Relaxed structures from a DFT study of interstitial H near the interface of pseudomorphic Al0.25Ga0.75As on GaAs(001)

They can include metastable forms and reference structures, such as a clean host or a free molecule. Learned potentials proposed many of the starting structures, and made any amorphous part.

A periodic cell (Al12As96Ga84H, net moment 1 μB), relaxed in r2SCAN:
193
Lattice="11.3359 0 0 0 11.3359 0 0 0 34.0223" pbc="T T T"
As 1.415 1.417 0.696
As 7.083 1.417 0.696
As 4.255 4.256 0.696
As 9.922 4.256 0.696
As 1.415 7.085 0.696
As 7.083 7.085 0.696
As 4.254 9.924 0.696
As 9.922 9.924 0.696
Ga 2.838 0.005 2.114
Ga 8.506 0.006 2.113
Ga 0.004 2.84 2.114
Ga 5.673 2.84 2.113
Ga 2.838 5.674 2.113
Ga 8.506 5.673 2.114
Ga 0.005 8.508 2.113
Ga 5.672 8.508 2.114
As 4.259 1.423 3.526
As 9.925 1.423 3.528
As 1.422 4.26 3.526
As 7.09 4.257 3.528
As 4.256 7.091 3.528
As 9.925 7.091 3.527
As 1.422 9.925 3.528
As 7.09 9.926 3.527
Ga 0.009 0.01 4.942
Ga 5.677 0.01 4.942
Ga 2.845 2.846 4.936
Ga 8.511 2.843 4.943
Ga 0.009 5.678 4.942
Ga 5.676 5.677 4.942
Ga 2.842 8.512 4.943
Ga 8.511 8.512 4.939
As 1.431 1.431 6.348
As 7.095 1.427 6.358
As 4.261 4.261 6.356
As 9.93 4.261 6.356
As 1.426 7.095 6.358
As 7.095 7.096 6.353
As 4.261 9.93 6.356
As 9.928 9.928 6.355
Ga 2.847 0.02 7.765
Ga 8.514 0.011 7.772
Ga 0.02 2.848 7.765
Ga 5.681 2.848 7.772
Ga 2.847 5.681 7.772
Ga 8.515 5.683 7.768
Ga 0.01 8.515 7.772
Ga 5.682 8.515 7.768
As 4.265 1.431 9.188
As 9.944 1.428 9.176
As 1.431 4.265 9.188
As 7.101 4.266 9.183
As 4.266 7.102 9.183
As 9.929 7.099 9.188
As 1.428 9.944 9.176
As 7.098 9.929 9.188
Ga 0.013 0.013 10.605
Ga 5.684 0.014 10.602
Ga 8.534 2.849 10.582
Ga 2.852 2.852 10.603
Ga 0.014 5.684 10.602
Ga 5.686 5.686 10.597
Ga 2.849 8.534 10.582
Ga 8.515 8.515 10.608
As 1.433 1.432 12.018
As 7.13 1.427 11.991
As 4.272 4.272 12.013
As 9.936 4.262 12.017
As 1.428 7.13 11.992
As 7.098 7.098 12.024
As 4.262 9.935 12.017
As 9.933 9.933 12.025
Ga 2.849 0.022 13.435
Ga 8.518 0.015 13.441
Ga 0.022 2.849 13.435
Ga 5.729 2.853 13.392
Ga 2.853 5.728 13.392
Ga 8.521 5.678 13.436
Ga 0.016 8.518 13.442
Ga 5.678 8.52 13.436
As 4.33 1.431 14.792
As 1.432 4.33 14.792
As 9.937 1.432 14.864
As 7.104 4.263 14.855
As 4.263 7.104 14.855
As 9.929 7.093 14.858
As 1.432 9.937 14.864
As 7.093 9.929 14.858
Ga 3.005 3.005 16.078
Ga 5.682 0.017 16.275
Ga 8.51 2.841 16.282
Ga 0.017 5.682 16.275
Ga 5.687 5.687 16.27
Ga 2.841 8.51 16.282
Ga 8.473 8.473 16.275
Ga 11.253 11.253 16.273
H 2.03 2.03 16.991
As 7.093 1.419 17.7
As 4.288 4.288 17.696
As 9.931 4.258 17.695
As 1.419 7.093 17.7
As 7.077 7.077 17.71
As 4.257 9.931 17.695
As 9.862 9.862 17.707
As 1.067 1.067 18.07
Ga 5.666 2.829 19.11
Ga 2.829 5.667 19.11
Ga 8.497 5.659 19.122
Ga 5.659 8.498 19.121
Ga 11.323 8.487 19.129
Ga 8.487 11.323 19.129
Ga 11.245 2.852 19.216
Ga 2.851 11.246 19.216
As 4.248 1.419 20.547
As 1.418 4.248 20.547
As 7.074 4.239 20.545
As 4.239 7.075 20.545
As 9.85 1.408 20.602
As 9.908 7.071 20.551
As 1.407 9.85 20.602
As 7.07 9.908 20.551
Ga 2.824 2.825 21.975
Ga 8.444 2.819 22.01
Al 5.657 5.658 21.953
Al 11.324 5.653 21.967
Ga 2.818 8.444 22.01
Ga 8.491 8.491 21.972
Al 5.652 11.325 21.967
Al 11.322 11.322 21.962
As 1.401 1.402 23.38
As 7.042 1.395 23.415
As 4.246 4.247 23.384
As 9.903 4.24 23.385
As 1.394 7.043 23.415
As 7.069 7.07 23.381
As 4.239 9.904 23.385
As 9.91 9.911 23.387
Ga 5.641 2.826 24.821
Ga 11.322 2.823 24.802
Ga 2.825 5.642 24.821
Ga 8.491 5.66 24.804
Ga 5.659 8.492 24.804
Ga 11.322 8.49 24.81
Ga 2.822 11.323 24.802
Ga 8.489 11.323 24.81
As 4.228 1.406 26.231
As 9.907 1.408 26.223
As 1.405 4.229 26.231
As 7.075 4.242 26.223
As 4.241 7.076 26.223
As 9.904 7.076 26.227
As 1.407 9.909 26.223
As 7.075 9.905 26.227
Ga 8.494 2.828 27.643
Al 5.661 5.662 27.635
Al 11.327 5.66 27.633
Ga 2.827 8.495 27.643
Ga 8.492 8.494 27.648
Al 5.659 11.328 27.633
Al 11.328 11.329 27.633
Ga 2.819 2.82 27.655
As 1.401 1.403 29.062
As 7.073 1.407 29.052
As 4.247 4.248 29.053
As 9.915 4.248 29.054
As 1.406 7.075 29.052
As 7.073 7.074 29.057
As 4.247 9.916 29.054
As 9.915 9.917 29.054
Ga 5.663 2.831 30.471
Ga 11.329 2.831 30.474
Ga 2.829 5.665 30.471
Ga 8.498 5.664 30.473
Ga 5.663 8.499 30.473
Ga 11.332 8.499 30.471
Ga 2.829 11.33 30.474
Ga 8.497 11.333 30.471
As 4.247 1.416 31.889
As 9.913 1.415 31.89
As 1.414 4.248 31.889
As 7.082 4.248 31.889
As 4.246 7.083 31.889
As 9.915 7.084 31.889
As 1.414 9.914 31.89
As 7.082 9.916 31.889
Al 0 0.001 33.3
Al 5.668 0.002 33.3
Ga 2.834 2.836 33.307
Ga 8.501 2.835 33.308
Al 0 5.67 33.3
Al 5.668 5.669 33.299
Ga 2.834 8.503 33.308
Ga 8.502 8.503 33.307

A periodic cell (Al12As96Ga84H, charge -1), relaxed in r2SCAN:
193
Lattice="11.3359 0 0 0 11.3359 0 0 0 34.0223" pbc="T T T"
As 1.417 1.419 0.695
As 7.085 1.419 0.696
As 4.256 4.258 0.695
As 9.924 4.258 0.695
As 1.417 7.086 0.696
As 7.085 7.087 0.695
As 4.256 9.925 0.695
As 9.924 9.925 0.695
Ga 2.841 0.007 2.113
Ga 8.508 0.008 2.113
Ga 0.006 2.842 2.113
Ga 5.675 2.842 2.113
Ga 2.841 5.676 2.113
Ga 8.508 5.675 2.113
Ga 0.006 8.51 2.113
Ga 5.674 8.509 2.113
As 4.26 1.425 3.526
As 9.927 1.425 3.527
As 1.424 4.261 3.526
As 7.092 4.259 3.527
As 4.259 7.093 3.527
As 9.927 7.093 3.526
As 1.424 9.928 3.527
As 7.092 9.928 3.526
Ga 0.011 0.012 4.943
Ga 5.679 0.012 4.944
Ga 2.847 2.848 4.939
Ga 8.513 2.845 4.945
Ga 0.011 5.68 4.944
Ga 5.678 5.679 4.944
Ga 2.845 8.514 4.945
Ga 8.512 8.513 4.941
As 1.432 1.433 6.349
As 7.097 1.429 6.358
As 4.262 4.263 6.356
As 9.932 4.264 6.356
As 1.428 7.098 6.358
As 7.097 7.097 6.353
As 4.263 9.933 6.356
As 9.93 9.931 6.353
Ga 2.85 0.023 7.771
Ga 8.518 0.013 7.776
Ga 5.682 2.849 7.776
Ga 0.022 2.851 7.771
Ga 2.849 5.683 7.776
Ga 8.517 5.685 7.773
Ga 0.012 8.519 7.776
Ga 5.685 8.518 7.773
As 4.268 1.434 9.189
As 9.947 1.43 9.177
As 1.433 4.268 9.189
As 7.104 4.267 9.183
As 4.267 7.104 9.183
As 9.931 7.103 9.188
As 1.43 9.947 9.177
As 7.103 9.932 9.188
Ga 0.021 0.021 10.614
Ga 5.689 0.016 10.607
Ga 8.535 2.85 10.589
Ga 2.855 2.855 10.613
Ga 0.016 5.689 10.607
Ga 5.688 5.689 10.602
Ga 2.849 8.535 10.589
Ga 8.52 8.52 10.617
As 1.438 1.438 12.026
As 7.133 1.428 11.995
As 4.277 4.277 12.014
As 9.937 4.264 12.013
As 1.428 7.133 11.995
As 7.101 7.101 12.024
As 4.264 9.937 12.013
As 9.94 9.94 12.025
Ga 2.868 0.028 13.447
Ga 0.029 2.868 13.447
Ga 5.73 2.853 13.401
Ga 2.853 5.729 13.401
Ga 8.524 5.678 13.44
Ga 5.679 8.524 13.44
Ga 8.532 0.024 13.453
Ga 0.024 8.532 13.454
As 4.331 1.451 14.797
As 1.452 4.33 14.797
As 9.928 7.099 14.85
As 7.099 9.928 14.85
As 9.953 1.441 14.867
As 7.107 4.264 14.856
As 4.264 7.106 14.856
As 1.441 9.953 14.867
Ga 2.899 2.898 16.145
Ga 5.692 0.027 16.26
Ga 8.523 2.847 16.288
Ga 0.028 5.692 16.26
Ga 5.658 5.658 16.279
Ga 2.847 8.523 16.288
Ga 8.45 8.451 16.28
Ga 11.291 11.291 16.304
H 1.949 1.949 16.896
As 7.102 1.423 17.7
As 4.248 4.248 17.674
As 9.942 4.28 17.688
As 1.423 7.102 17.7
As 7.051 7.052 17.707
As 9.84 9.84 17.675
As 4.279 9.942 17.687
As 0.75 0.751 18.419
Ga 5.665 2.84 19.102
Ga 2.84 5.665 19.102
Ga 8.501 5.664 19.117
Ga 5.664 8.502 19.117
Ga 11.327 8.515 19.127
Ga 8.515 11.327 19.127
Ga 11.289 2.865 19.171
Ga 2.864 11.289 19.17
As 4.265 1.422 20.548
As 7.072 4.248 20.543
As 1.422 4.265 20.548
As 4.248 7.072 20.543
As 9.915 7.077 20.547
As 7.077 9.915 20.547
As 9.832 1.455 20.608
As 1.454 9.833 20.608
Al 5.661 5.662 21.946
Al 11.326 11.327 21.893
Ga 2.827 2.828 21.958
Ga 8.418 2.818 22.015
Al 11.322 5.654 21.965
Ga 2.818 8.418 22.015
Ga 8.497 8.497 21.964
Al 5.653 11.323 21.965
As 1.396 1.397 23.358
As 7.027 1.393 23.431
As 4.247 4.248 23.382
As 9.894 4.242 23.384
As 1.393 7.028 23.431
As 7.074 7.074 23.379
As 4.242 9.895 23.384
As 9.925 9.926 23.368
Ga 5.632 2.827 24.822
Ga 11.324 2.82 24.781
Ga 2.826 5.633 24.822
Ga 8.495 5.666 24.799
Ga 5.665 8.496 24.799
Ga 11.322 8.498 24.796
Ga 2.819 11.325 24.781
Ga 8.497 11.323 24.796
As 4.22 1.404 26.232
As 9.912 1.409 26.218
As 1.403 4.221 26.232
As 7.075 4.246 26.223
As 4.245 7.076 26.223
As 9.907 7.084 26.226
As 1.408 9.913 26.218
As 7.083 9.908 26.226
Ga 8.496 2.829 27.632
Al 5.663 5.664 27.632
Al 11.329 5.661 27.624
Ga 2.828 8.498 27.632
Ga 8.496 8.497 27.644
Al 5.66 11.33 27.624
Al 11.33 11.331 27.627
Ga 2.815 2.817 27.652
As 7.075 1.41 29.048
As 1.408 7.077 29.048
As 1.4 1.402 29.066
As 4.247 4.248 29.051
As 9.916 4.25 29.051
As 7.075 7.077 29.057
As 4.249 9.918 29.051
As 9.918 9.92 29.054
Ga 8.498 0 30.466
Ga 5.665 2.833 30.465
Ga 11.329 2.833 30.471
Ga 2.831 5.667 30.465
Ga 8.5 5.666 30.468
Ga 5.664 8.501 30.468
Ga 11.335 8.5 30.466
Ga 2.832 11.33 30.471
As 4.249 1.417 31.888
As 9.913 1.418 31.89
As 7.083 4.249 31.888
As 1.416 4.251 31.888
As 4.248 7.085 31.888
As 9.917 7.085 31.887
As 1.416 9.915 31.89
As 7.084 9.919 31.887
Al 0.001 0.003 33.297
Al 5.67 0.004 33.298
Ga 2.836 2.837 33.304
Ga 8.502 2.837 33.306
Al 0.002 5.672 33.298
Al 5.67 5.671 33.297
Ga 2.836 8.503 33.306
Ga 8.504 8.505 33.304

A periodic cell (Al12As96Ga84H, net moment 1 μB), relaxed in r2SCAN:
193
Lattice="11.3359 0 0 0 11.3359 0 0 0 34.0223" pbc="T T T"
As 1.413 1.416 0.699
As 7.081 1.416 0.699
As 4.253 4.255 0.699
As 9.92 4.255 0.699
As 1.413 7.085 0.699
As 7.081 7.084 0.699
As 4.252 9.923 0.699
As 9.921 9.923 0.699
Ga 2.832 0.001 2.119
Ga 8.5 0.001 2.118
Ga 5.666 2.835 2.118
Ga 11.334 2.835 2.118
Ga 2.832 5.669 2.118
Ga 8.5 5.669 2.119
Ga 5.666 8.503 2.118
Ga 11.334 8.503 2.118
As 4.249 1.417 3.534
As 9.917 1.417 3.534
As 1.414 4.252 3.534
As 7.082 4.252 3.534
As 4.249 7.085 3.534
As 9.917 7.085 3.534
As 1.414 9.92 3.534
As 7.083 9.92 3.534
Ga 2.831 2.834 4.95
Ga 2.831 8.501 4.95
Ga 8.499 8.502 4.95
Ga 5.665 -0.001 4.95
Ga 11.333 0 4.951
Ga 8.499 2.833 4.95
Ga 5.665 5.667 4.951
Ga 11.333 5.668 4.951
As 1.413 1.417 6.366
As 7.082 1.416 6.367
As 4.247 4.25 6.367
As 9.916 4.25 6.366
As 1.414 7.084 6.367
As 7.082 7.084 6.366
As 4.248 9.918 6.366
As 9.915 9.918 6.367
Ga 5.664 2.832 7.783
Ga 11.331 2.833 7.783
Ga 2.83 5.666 7.783
Ga 8.498 5.666 7.782
Ga 5.664 8.5 7.783
Ga 11.332 8.5 7.783
Ga 2.83 11.334 7.781
Ga 8.498 11.334 7.783
As 4.246 1.414 9.198
As 9.914 1.415 9.199
As 1.412 4.249 9.2
As 7.081 4.248 9.198
As 4.247 7.082 9.199
As 9.915 7.083 9.198
As 1.414 9.917 9.197
As 7.08 9.916 9.2
Ga 2.828 2.829 10.615
Ga 8.496 2.831 10.616
Ga 5.663 5.663 10.615
Ga 11.329 5.665 10.616
Ga 2.829 8.5 10.615
Ga 8.497 8.498 10.615
Ga 5.661 11.332 10.615
Ga 11.333 11.333 10.614
As 1.411 1.414 12.033
As 7.077 1.414 12.031
As 4.246 4.244 12.03
As 9.912 4.248 12.032
As 1.411 7.084 12.03
As 7.08 7.079 12.031
As 4.246 9.914 12.033
As 9.916 9.916 12.028
Ga 11.33 2.833 13.45
Ga 2.826 5.662 13.441
Ga 5.667 8.498 13.448
Ga 11.328 8.498 13.447
Ga 2.829 11.332 13.448
Ga 8.497 11.332 13.44
Ga 5.658 2.827 13.452
Ga 8.494 5.662 13.451
As 4.242 1.409 14.87
As 9.905 1.417 14.86
As 7.077 4.245 14.868
As 1.413 4.25 14.863
As 4.249 7.072 14.858
As 9.913 7.08 14.865
As 1.408 9.917 14.865
As 7.09 9.913 14.858
Ga 2.818 2.824 16.291
Ga 8.491 2.828 16.29
Ga 5.657 5.656 16.288
Ga 11.328 5.662 16.279
Ga 2.809 8.472 16.266
Ga 8.497 8.496 16.282
Ga 5.666 11.323 16.282
Ga 11.31 11.327 16.274
As 1.354 1.436 17.689
As 7.076 1.409 17.707
As 4.243 4.24 17.707
As 9.906 4.257 17.7
As 1.405 7.074 17.704
As 7.083 7.074 17.698
As 4.273 9.851 17.678
As 9.912 9.913 17.703
H 4.047 0.916 17.89
Ga 8.5 -0.001 19.12
Ga 2.903 0.094 19.052
Ga 5.664 2.831 19.134
Ga 11.306 2.847 19.129
Ga 2.832 5.663 19.119
Ga 8.507 5.678 19.122
Ga 0.015 8.52 19.122
Ga 5.684 8.472 19.14
As 9.908 1.418 20.547
As 1.412 4.25 20.543
As 7.093 4.258 20.541
As 4.244 7.079 20.548
As 9.926 7.101 20.538
As 7.085 9.918 20.544
As 1.461 9.956 20.499
As 4.261 1.446 20.601
Al 0.019 0.003 21.934
Ga 8.501 2.841 21.969
Ga 2.823 2.854 21.993
Al 0.001 5.677 21.952
Al 5.673 5.669 21.957
Ga 2.833 8.521 21.951
Ga 8.508 8.508 21.967
Al 5.676 11.333 21.973
As 1.408 1.416 23.383
As 7.087 1.419 23.385
As 4.258 4.269 23.389
As 9.925 4.262 23.376
As 1.416 7.094 23.368
As 7.084 7.087 23.377
As 4.255 9.923 23.381
As 9.936 9.932 23.366
Ga 2.835 0.004 24.798
Ga 8.514 0.005 24.795
Ga 5.668 2.838 24.802
Ga 11.334 2.841 24.8
Ga 2.835 5.685 24.798
Ga 8.504 5.673 24.797
Ga 0.002 8.508 24.792
Ga 5.671 8.505 24.799
As 4.25 1.422 26.218
As 9.92 1.425 26.221
As 1.42 4.258 26.213
As 7.088 4.255 26.217
As 4.252 7.094 26.221
As 9.92 7.093 26.214
As 1.419 9.922 26.216
As 7.093 9.924 26.212
Al 0.002 0.004 27.629
Al 5.671 0.003 27.625
Ga 2.834 2.841 27.637
Ga 8.502 2.839 27.641
Al 0.001 5.673 27.626
Al 5.669 5.672 27.629
Ga 2.834 8.509 27.641
Ga 8.504 8.507 27.637
As 1.414 1.418 29.05
As 4.255 4.259 29.05
As 9.924 4.26 29.049
As 1.413 7.085 29.05
As 7.082 7.086 29.049
As 4.257 9.928 29.05
As 9.924 9.927 29.05
As 7.081 1.417 29.05
Ga 2.835 0.005 30.469
Ga 8.502 0.003 30.469
Ga 0 2.838 30.469
Ga 5.667 2.837 30.469
Ga 2.834 5.671 30.469
Ga 8.502 5.672 30.469
Ga 0 8.505 30.469
Ga 5.668 8.505 30.469
As 4.25 1.421 31.889
As 9.918 1.421 31.888
As 1.417 4.253 31.888
As 7.086 4.253 31.887
As 4.25 7.089 31.888
As 9.918 7.089 31.888
As 1.418 9.922 31.887
As 7.086 9.921 31.888
Al -0.001 0.002 33.3
Al 5.667 0.002 33.301
Ga 2.833 2.836 33.309
Ga 8.501 2.836 33.308
Al -0.001 5.67 33.301
Al 5.667 5.67 33.3
Ga 2.833 8.504 33.308
Ga 8.501 8.504 33.309

A periodic cell (Al12As96Ga84H, charge -1), relaxed in r2SCAN:
193
Lattice="11.3359 0 0 0 11.3359 0 0 0 34.0223" pbc="T T T"
As 1.415 1.414 0.698
As 7.082 1.415 0.696
As 4.254 4.253 0.697
As 9.921 4.254 0.697
As 1.414 7.083 0.696
As 7.083 7.082 0.698
As 4.253 9.921 0.697
As 9.922 9.921 0.697
Ga 2.833 0.001 2.118
Ga 8.5 0.001 2.114
Ga 5.667 2.835 2.117
Ga 11.335 2.835 2.115
Ga 2.833 5.67 2.114
Ga 8.501 5.669 2.118
Ga -0.001 8.503 2.117
Ga 5.667 8.503 2.116
As 4.248 1.421 3.53
As 9.913 1.421 3.525
As 1.412 4.258 3.525
As 7.08 4.255 3.53
As 4.247 7.088 3.527
As 9.916 7.088 3.53
As 1.412 9.923 3.53
As 7.081 9.924 3.527
Ga 5.664 0.005 4.948
Ga 11.326 0.006 4.944
Ga 2.828 2.844 4.943
Ga 8.497 2.837 4.947
Ga 5.661 5.673 4.946
Ga 11.333 5.673 4.948
Ga 2.83 8.506 4.947
Ga 8.497 8.509 4.945
As 1.401 1.433 6.347
As 7.078 1.423 6.361
As 4.242 4.26 6.359
As 9.913 4.257 6.356
As 1.411 7.092 6.361
As 7.076 7.094 6.352
As 4.243 9.927 6.357
As 9.91 9.928 6.359
Ga 2.816 0.018 7.757
Ga 8.494 0.008 7.785
Ga 5.658 2.843 7.778
Ga 11.327 2.843 7.783
Ga 2.826 5.676 7.785
Ga 8.493 5.677 7.768
Ga 5.661 8.509 7.777
Ga 11.328 8.512 7.778
As 4.222 1.43 9.174
As 9.91 1.428 9.196
As 1.406 4.26 9.196
As 7.078 4.265 9.179
As 4.244 7.097 9.191
As 9.905 7.092 9.18
As 1.405 9.948 9.174
As 7.073 9.926 9.191
Ga 5.63 0.009 10.588
Ga 11.328 0.012 10.621
Ga 2.822 2.842 10.621
Ga 8.488 2.852 10.609
Ga 5.665 5.675 10.61
Ga 11.319 5.682 10.609
Ga 2.826 8.54 10.589
Ga 8.495 8.505 10.61
As 1.405 1.429 12.039
As 7.027 1.439 11.979
As 4.242 4.271 12.018
As 9.908 4.262 12.024
As 1.395 7.143 11.979
As 7.076 7.095 12.027
As 4.241 9.93 12.029
As 9.9 9.928 12.018
Ga 8.434 0.021 13.38
Ga 2.813 5.736 13.381
Ga 2.825 0.009 13.462
Ga 5.649 2.844 13.45
Ga 11.319 2.851 13.472
Ga 8.493 5.678 13.452
Ga 5.661 8.51 13.458
Ga 11.326 8.521 13.451
As 9.842 1.39 14.785
As 1.446 4.327 14.785
As 4.26 1.408 14.879
As 7.079 4.251 14.864
As 4.243 7.087 14.855
As 9.919 7.092 14.864
As 1.427 9.91 14.88
As 7.086 9.926 14.856
Ga 2.844 2.886 16.233
Ga 11.284 11.326 16.23
Ga 8.525 2.838 16.276
Ga 11.333 5.645 16.272
Ga 5.659 5.666 16.28
Ga 2.85 8.493 16.308
Ga 8.505 8.511 16.286
Ga 5.677 11.321 16.303
As 0.755 2.078 17.052
As 7.101 1.415 17.702
As 4.266 4.235 17.711
As 9.867 4.308 17.723
As 1.417 7.066 17.703
As 7.066 7.101 17.693
As 4.293 9.882 17.729
As 9.94 9.908 17.713
H 2.033 0.78 18.307
Ga 5.682 2.812 19.138
Ga 11.295 2.875 19.142
Ga 2.841 5.651 19.119
Ga 8.463 5.706 19.106
Ga 0.024 8.488 19.141
Ga 5.685 8.485 19.128
Ga 8.519 11.329 19.119
Ga 2.926 11.243 19.212
As 4.309 1.387 20.595
As 9.939 1.395 20.558
As 1.442 4.228 20.559
As 7.1 4.242 20.551
As 4.264 7.063 20.55
As 9.923 7.072 20.55
As 1.454 9.858 20.598
As 7.11 9.903 20.55
Ga 2.865 2.805 21.969
Ga 8.517 2.815 21.965
Al 5.68 5.645 21.96
Al 0.016 5.651 21.954
Ga 2.848 8.45 21.999
Ga 8.526 8.491 21.97
Al 0.029 11.306 21.958
Al 5.714 11.318 21.985
As 1.43 1.396 23.385
As 7.113 1.4 23.408
As 4.268 4.238 23.393
As 9.937 4.239 23.382
As 1.422 7.043 23.409
As 7.094 7.068 23.381
As 4.274 9.9 23.388
As 9.941 9.911 23.392
Ga 0.015 2.819 24.796
Ga 5.684 2.819 24.804
Ga 2.846 5.638 24.814
Ga 8.515 5.654 24.794
Ga 0.015 8.485 24.804
Ga 5.684 8.485 24.803
Ga 2.852 11.317 24.797
Ga 8.53 11.324 24.813
As 4.261 1.403 26.225
As 9.939 1.409 26.234
As 1.427 4.228 26.234
As 7.1 4.24 26.224
As 4.262 7.071 26.226
As 9.927 7.072 26.224
As 1.432 9.905 26.225
As 7.101 9.905 26.226
Ga 2.845 2.816 27.645
Ga 8.515 2.825 27.641
Al 0.009 5.655 27.632
Al 5.68 5.656 27.632
Ga 2.846 8.49 27.64
Ga 8.513 8.489 27.641
Al 0.017 11.324 27.635
Al 5.68 11.323 27.63
As 1.424 1.402 29.061
As 7.09 1.405 29.054
As 4.263 4.245 29.054
As 9.931 4.247 29.058
As 1.421 7.072 29.054
As 7.089 7.072 29.056
As 4.264 9.914 29.055
As 9.932 9.914 29.055
Ga 0.007 2.826 30.471
Ga 5.676 2.826 30.47
Ga 2.841 5.66 30.469
Ga 8.509 5.661 30.472
Ga 0.008 8.494 30.47
Ga 5.675 8.494 30.471
Ga 2.844 11.326 30.473
Ga 8.51 11.328 30.469
As 4.255 1.413 31.891
As 9.922 1.413 31.891
As 1.422 4.246 31.89
As 7.09 4.246 31.89
As 4.254 7.081 31.89
As 9.922 7.082 31.89
As 1.422 9.913 31.891
As 7.09 9.914 31.89
Ga 2.838 2.83 33.308
Ga 8.505 2.831 33.308
Al 0.003 5.665 33.3
Al 5.671 5.664 33.3
Ga 2.837 8.498 33.308
Ga 8.506 8.498 33.308
Al 0.004 11.332 33.301
Al 5.672 11.332 33.3
